DFT results

[r2SCAN] Sc10Ti4N15 [C2/m], (101) surface: work function = 2.90 eV
[Boltzmann equation in PET-MAD, on a structure that the potential relaxed and DFT didn't] NaGaAlSnAs3 [R3m], temperature: 300: mean lattice thermal conductivity at 300 K by the Boltzmann equation in a learned potential = 6.36 W/(m K), lattice thermal conductivity in its best direction at 300 K by the Boltzmann equation in a learned potential = 8.75 W/(m K), lattice thermal conductivity in its worst direction at 300 K by the Boltzmann equation in a learned potential = 1.59 W/(m K), ratio of the best direction's lattice thermal conductivity to the worst's at 300 K by the Boltzmann equation in a learned potential = 5.51, mean lattice thermal conductivity with one isotope of each element at 300 K by the Boltzmann equation in a learned potential = 6.51 W/(m K), mean width of the phonons, as a share of their frequency, at 300 K by the Boltzmann equation in a learned potential = 0.94 %